Computed values

With r2SCAN+rVV10, we obtain for Rb2BeSe2 in Ibam a bulk modulus K of 26 GPa. With DFT-HSE06, we obtain for PbCu₁₂Zn₅Ge₆Se₂₄ in C2 a calculated band-gap energy of 1.0 eV. With r2SCAN+rVV10, we obtain for HgBe₃Te₄ in P4̄3m a bulk modulus K of 56 GPa. With r2SCAN+rVV10, we obtain for Ca₅In₂Sb₆ in Pbam a D_calc of 4.91 g/cc, an energy relative to the most stable decomposition products of -22 meV/atom and a cohesive energy (E_coh) of 3.48 eV/atom. In experiments on Ca5In2Sb6 (Pbam), the density is 4.87 g/cm³ (orthorhombic, X-ray density). With DFT-r2SCAN, we obtain for Ba₁₆CuAl₆NbSb₈S₄₀ in P1 an electronic contribution to the dielectric constant from r2SCAN of 5.80. With r2SCAN+rVV10, we obtain for Bi₄GeTe₇ in P3̄m1 a D_calc of 7.44 g/cc, an energy relative to the most stable decomposition products of 11 meV/atom and a cohesive energy (E_coh) of 2.87 eV/atom. Experiment gives it a density of 7.638 g/cm³ (trigonal, calculated from X-ray cell). Calculations on LaPaO₄ in I4₁/amd with DFT-r2SCAN yield a volume per atom of 14 Å³/atom. With DFT-r2SCAN, we obtain for Ba₃Sc₁₀Ru₈ in P4/mmm a volume per atom of 26 Å³/atom. Calculations on ordered Ge₀.₁₂₅Si₀.₈₇₅ in P4̄3m with DFT-HSE06 yield a calculated band-gap energy of 0.9 eV. Calculations on iron monoboride (FeB) in Cmcm with DFT-r2SCAN yield a shear modulus of elasticity of 180 GPa and an E of 437 GPa. In the lab, FeB (Pnma) shows a Young's modulus of 343.23 GPa (293 K). Calculations on the (110) surface of NiPtAl₂ in Fm3̄m (no spin) with r2SCAN+rVV10 yield an E_vac − EF of 4.9 eV. With DFT-HSE06, we obtain for Gd₁₆Si₇O₃₆(AsO₄) in P1 a bandgap calculated with spin–orbit coupling (SOC) of 2.30 eV. Calculations on the (001) surface of Ti₂CdN in C2/m (slab: large) with RPBE yield a CO adsorption energy using the revised PBE functional of Hammer, Hansen and Nørskov of -0.01 eV. With DFT-r2SCAN, we obtain for Mg₃Ga₈Al₂Sn₃P₁₆ in Pmn2₁ a bulk modulus K of 77 GPa. Calculations on delafossite SmCuO₂ with DFT-r2SCAN yield a D_calc of 6.20 g/cc and an energy relative to the most stable decomposition products of 34 meV/atom. With DFT-r2SCAN, we obtain for Ag₃Nb₄S₈ in P6₃mc a volume per atom of 19 Å³/atom. Calculations on TlSc₃O₆ in Ia3̄ with DFT-r2SCAN yield a volume per atom of 13 Å³/atom. With DFT-r2SCAN, we obtain for Lu₂PtSi₃ in P6/mmm an enthalpy of formation of -1.0 eV/atom. With mBJ, we obtain for BaMg₅Ge₃ in Pnma a calculated difference between the lowest direct gap and the fundamental band gap in mBJ of 0.00 eV. Calculations on ordered Mg₁.₅Zn₀.₅NF in Imm2 with r2SCAN+rVV10 yield a total magnetic moment per atom of 0.0 μ_B/atom. Calculations on AgAlI₃Br in Pnma with r2SCAN+rVV10 yield an enthalpy of formation of -0.7 eV/atom. With DFT-PBEsol, we obtain for Zr₄Si₅Se₃ in P4mm a bulk modulus K of 118 GPa. Calculations on the (001) surface of Zr₃₂BC₂₄N₇ in P4/mmm with PET-MAD, on structures that it relaxed and DFT didn't (remark: on the Zr4BN3 side of (001), next to B and Zr) yield an energy barrier for dissociating gaseous N₂ on the surface from a machine learning force field (MLFF), with structures optimised by the same model of 0.32 eV, an energy barrier for N₂(ads) dissociation from a machine learning force field (MLFF), with structures optimised by the same model of 0.43 eV and a N₂ dissociation final-state energy EFS (adjacent fragments, ML potential energies and geometries) of -2.61 eV. With r2SCAN+rVV10, we obtain for the (100) surface of orthorhombic cadmium diphosphide a depth of the valence band maximum below the vacuum level in semilocal DFT of 4.83 eV and a semilocal electron affinity χ = E_vac − EC of 3.24 eV.